Computed values

Formula; Symmetry; Functional; Formation energy [eV per atom]
tetragonal La2FeAlO6; P4/mmm, No. 123; GGA-PBE; -2.82